cubic GaIn₂K (F4̄3m)
functional: PET-MAD-S 1.6 (machine-learned potential)
energy of formation: 0.00 eV per atom

monoclinic Ga₂InSc₃N₆ (C2)
functional: PBEsol
volume: 10.9 Å³ per atom

monoclinic GeSi₂N₄ (Pm), -3.6% equibiaxial strain in (100)
functional: PBE
calculated band gap: 4.03 eV

B2 AlCo, -0.5% equibiaxial strain in (001)
functional: CHGNet 0.3.0 (machine-learned potential)
lowest optical phonon at the zone centre (negative if imaginary): 210.6 cm⁻¹

MnFe2Co4Ni5 (Pmm2), +1.6% biaxial strain in the (001) plane
functional: PBE
volume: 11.3 Å³ per atom

cubic AlPtMo₆ (Pm3̄)
functional: PBEsol
lattice constant a: 4.940 Å
density: 10.99 g/cm³
mean distance to the nearest neighbour: 2.510 Å
shortest distance from Al to its first shell of neighbours: 2.752 Å
longest distance from Al to its first shell of neighbours: 2.752 Å

tetragonal MnPbSe₂ (I4₁/amd)
functional: SevenNet-0 (machine-learned potential)
volume: 24.7 Å³ per atom

tetragonal Zr₄HfO₁₀ (I4/m), -1.5% equibiaxial strain in (001)
functional: HSE06@PBE
calculated band gap: 5.31 eV